{"formula": "Ir(CH2CHCH2)* → Ir* + CH2CHCH2* on the Ir(100) surface", "xc": "harmonic transition-state theory on r2SCAN+rVV10//rev-vdW-DF2", "remark": "the same calculation in rev-vdW-DF2 missed its lab check on barriers; an earlier saddle may be higher", "decadic logarithm of the forward rate coefficient in s⁻¹ at 200 °C": 8.2, "decadic logarithm of the forward rate coefficient in s⁻¹ at 300 °C": 9.0, "decadic logarithm of the forward rate coefficient in s⁻¹ at 400 °C": 9.5, "log10 kb (s⁻¹ per site, unit coverages) at 300 °C": 9.2}
{"formula": "the reaction Ru(Me-amd)2(CO)2* → Ru(CH3NC(CH3)NCH2)(Me-amd)(CO)2* + H* on Ru(10-15) precovered with 5.9 CO per nm²", "case": "1.69 nm² cell, Me-amd: N,N'-dimethylacetamidinate", "xc": "harmonic transition-state theory on r2SCAN+rVV10//rev-vdW-DF2", "remark": "the same calculation in rev-vdW-DF2 missed its lab check on clean surfaces' barriers; may be too fast, as any rise to the separated fragments isn't counted", "decadic logarithm of the forward rate coefficient in s⁻¹ at 200 °C": 4.7, "decadic logarithm of the forward rate coefficient in s⁻¹ at 300 °C": 6.2, "decadic logarithm of the forward rate coefficient in s⁻¹ at 400 °C": 7.3}
{"formula": "reaction Al(N(CH3)2)2(Me-amd)* → Al(N(CH3)2)(Me-amd)* + N(CH3)2* on Al/Cu-terminated η2-CuAl(001) (axes b < c < a)", "case": "Me-amd: N,N'-dimethylacetamidinate", "xc": "harmonic transition-state theory on rev-vdW-DF2", "remark": "this method missed its lab check on barriers; the barrier may be too low, as DFT didn't follow the whole path", "decadic logarithm of the forward rate coefficient in s⁻¹ at 200 °C": 4.6, "decadic logarithm of the forward rate coefficient in s⁻¹ at 300 °C": 6.3, "decadic logarithm of the forward rate coefficient in s⁻¹ at 400 °C": 7.4, "log10 kb (s⁻¹ per site, unit coverages) at 300 °C": 5.4, "reactive sticking coefficient at 300 °C (log10)": 0.0}
{"formula": "the reaction SiH2I2* → SiH2I* + I* on Ni/Si-terminated NiSi(111) precovered with 8.6 CO per nm²", "case": "1.16 nm² cell", "xc": "harmonic transition-state theory on r2SCAN+rVV10//rev-vdW-DF2", "remark": "the same calculation in rev-vdW-DF2 missed its lab check on clean surfaces' barriers; the surface itself rearranges; it may split as it lands; the layer rearranges into a higher form than its reference, and a lower one may exist", "decadic logarithm of the forward rate coefficient in s⁻¹ at 200 °C": -13.9, "decadic logarithm of the forward rate coefficient in s⁻¹ at 300 °C": -9.3, "decadic logarithm of the forward rate coefficient in s⁻¹ at 400 °C": -6.1}
{"formula": "loss of one CH3CH(CH2)CH3 ligand from Al(CH3CH(CH2)CH3)2(Me-amd)* to give Al(CH3CH(CH2)CH3)(Me-amd)* + CH3CH(CH2)CH3* on RuAl(110) (Al/Ru-terminated)", "case": "Me-amd: N,N'-dimethylacetamidinate", "xc": "harmonic transition-state theory on rev-vdW-DF2", "remark": "this method missed its lab check on barriers", "decadic logarithm of the forward rate coefficient in s⁻¹ at 200 °C": 7.7, "decadic logarithm of the forward rate coefficient in s⁻¹ at 300 °C": 8.5, "decadic logarithm of the forward rate coefficient in s⁻¹ at 400 °C": 9.0, "log10 kb (s⁻¹ per site, unit coverages) at 300 °C": 2.1, "reactive sticking coefficient at 300 °C (log10)": 0.0}
{"formula": "splitting of surface-bound H2O into surface-bound OH and H on the rhodium (111) surface already carrying 1.9 ethylcyclopentadienyl ligands per square nanometer", "case": "in-plane cell area 1.57 nm²", "xc": "harmonic transition-state theory on RPBE//rev-vdW-DF2", "decadic logarithm of the forward rate coefficient in s⁻¹ at 200 °C": 2.1, "decadic logarithm of the forward rate coefficient in s⁻¹ at 300 °C": 3.7, "decadic logarithm of the forward rate coefficient in s⁻¹ at 400 °C": 4.8, "log10 kb (s⁻¹ per site, unit coverages) at 300 °C": 7.4, "log10(reaction probability per collision from the gas) at 300 °C, site blocking by the layer ignored": -10.0}
{"formula": "reaction Cu(P(CH3)3)(Cp)* + H* → Cu(P(CH3)3)* + CpH* on Al/Cu-terminated θ-CuAl2(101)", "xc": "harmonic transition-state theory on optB88-vdW//rev-vdW-DF2", "remark": "the same calculation in rev-vdW-DF2 missed its lab check on barriers; a bond is so stretched that an adsorbate may be little more than its pieces; only an estimate, as no saddle converged", "log10 of the forward rate constant in site⁻¹ s⁻¹ at 200 °C and unit coverages": 5.1, "log10 of the forward rate constant in site⁻¹ s⁻¹ at 300 °C and unit coverages": 6.5, "log10 of the forward rate constant in site⁻¹ s⁻¹ at 400 °C and unit coverages": 7.4}
{"formula": "the reaction Rh(CH2CHCH2)(CO)2* → Rh(CH2CCH2)(CO)2* + H* on Si-terminated MnP-type RhSi(011) (axes b < a < c) precovered with 7.6 I per nm²", "case": "1.58 nm² cell", "xc": "harmonic transition-state theory on r2SCAN+rVV10//rev-vdW-DF2", "remark": "the same calculation in rev-vdW-DF2 missed its lab check on clean surfaces' barriers; an adsorbed state may be short-lived; may be too fast, as any rise to the separated fragments isn't counted", "decadic logarithm of the forward rate coefficient in s⁻¹ at 200 °C": -18.7, "decadic logarithm of the forward rate coefficient in s⁻¹ at 300 °C": -13.2, "decadic logarithm of the forward rate coefficient in s⁻¹ at 400 °C": -9.3}
{"formula": "bond scission in adsorbed SiCl3F yielding SiCl3* + F* on the Si/Ti-terminated (131) plane of the C54 polymorph of TiSi2 (Miller indices for a < b < c)", "xc": "harmonic transition-state theory on RPBE//rev-vdW-DF2", "remark": "the path may rise further; only an estimate, as no saddle converged; further bonds break past the saddle; the reactant is unbound in this method, so this means little", "decadic logarithm of the forward rate coefficient in s⁻¹ at 200 °C": 11.6, "decadic logarithm of the forward rate coefficient in s⁻¹ at 300 °C": 11.7, "decadic logarithm of the forward rate coefficient in s⁻¹ at 400 °C": 11.8}
{"formula": "decomposition of CH3CCH2* into CH2CCH2* and H* over the Mo/Si-terminated (110) facet of MoSi2 in its tetragonal phase", "xc": "harmonic transition-state theory on rev-vdW-DF2", "remark": "this method missed its lab check on barriers", "decadic logarithm of the forward rate coefficient in s⁻¹ at 200 °C": 11.2, "decadic logarithm of the forward rate coefficient in s⁻¹ at 300 °C": 11.6, "decadic logarithm of the forward rate coefficient in s⁻¹ at 400 °C": 11.8, "log10 kb (s⁻¹ per site, unit coverages) at 300 °C": 10.3}
{"formula": "Si2H6* → SiH3SiH2* + H* reaction on tmm-precovered (2.1 tmm/nm²) RuSi(110) of CsCl type with Ru/Si termination", "case": "0.97 nm² cell, tmm: trimethylenemethane", "xc": "harmonic transition-state theory on RPBE//rev-vdW-DF2", "remark": "an adsorbate has partly split; it may split as it lands", "decadic logarithm of the forward rate coefficient in s⁻¹ at 200 °C": 7.9, "decadic logarithm of the forward rate coefficient in s⁻¹ at 300 °C": 8.8, "decadic logarithm of the forward rate coefficient in s⁻¹ at 400 °C": 9.5}
{"formula": "splitting of Al(C2H5)2F* into Al(C2H5)F* and C2H5* on the Ni2Al3(10-11) surface with aluminum as the outermost layer", "xc": "harmonic transition-state theory on r2SCAN+rVV10//rev-vdW-DF2", "remark": "the same calculation in rev-vdW-DF2 missed its lab check on barriers", "decadic logarithm of the forward rate coefficient in s⁻¹ at 200 °C": 9.5, "decadic logarithm of the forward rate coefficient in s⁻¹ at 300 °C": 9.9, "decadic logarithm of the forward rate coefficient in s⁻¹ at 400 °C": 10.2, "log10 kb (s⁻¹ per site, unit coverages) at 300 °C": 6.8, "reactive sticking coefficient at 300 °C (log10)": 0.0}
{"formula": "SiIOCH(CH3)2* → CH3CH(CH3)O* + SiI* on Si/Ti-terminated Ti5Si3(0001)", "xc": "harmonic transition-state theory on RPBE//rev-vdW-DF2", "remark": "the program warned about an electronic state; the barrier may be too low, as DFT didn't follow the whole path", "decadic logarithm of the forward rate coefficient in s⁻¹ at 200 °C": 8.4, "decadic logarithm of the forward rate coefficient in s⁻¹ at 300 °C": 9.2, "decadic logarithm of the forward rate coefficient in s⁻¹ at 400 °C": 9.8, "log10 kb (s⁻¹ per site, unit coverages) at 300 °C": 4.9}
{"formula": "elementary step CH3CH2OH(ad) → CH3CHOH(ad) + H(ad) on acac-modified Mo(110) (ligand density 2.3 nm⁻²)", "case": "1.75 nm² cell, acac: acetylacetonate", "xc": "harmonic transition-state theory on rev-vdW-DF2", "remark": "this method missed its lab check on clean surfaces' barriers; the layer has a lower arrangement that the search missed", "decadic logarithm of the forward rate coefficient in s⁻¹ at 200 °C": 2.8, "decadic logarithm of the forward rate coefficient in s⁻¹ at 300 °C": 4.5, "decadic logarithm of the forward rate coefficient in s⁻¹ at 400 °C": 5.7, "log10 kb (s⁻¹ per site, unit coverages) at 300 °C": 3.4}
{"formula": "loss of one H atom from adsorbed Hf(NH)Br3 to the Hf/N-terminated HfN(100) surface, leaving HfNBr3* and H*", "xc": "harmonic transition-state theory on RPBE//rev-vdW-DF2", "decadic logarithm of the forward rate coefficient in s⁻¹ at 200 °C": -5.6, "decadic logarithm of the forward rate coefficient in s⁻¹ at 300 °C": -2.4, "decadic logarithm of the forward rate coefficient in s⁻¹ at 400 °C": -0.1, "log10 kb (s⁻¹ per site, unit coverages) at 300 °C": -1.1}
{"formula": "the reaction NiCp(NO)* → Ni(Cp)* + NO* on Ni-terminated δ-Ni2Si(100) (axes b < a < c) precovered with 7.6 H per nm²", "case": "1.05 nm² cell", "xc": "harmonic transition-state theory on RPBE//rev-vdW-DF2", "remark": "the layer rearranges into a higher form than its reference, and a lower one may exist; may be too fast, as any rise to the separated fragments isn't counted", "decadic logarithm of the forward rate coefficient in s⁻¹ at 200 °C": 7.5, "decadic logarithm of the forward rate coefficient in s⁻¹ at 300 °C": 8.5, "decadic logarithm of the forward rate coefficient in s⁻¹ at 400 °C": 9.2, "log10(reaction probability per collision from the gas) at 300 °C, site blocking by the layer ignored": -2.2}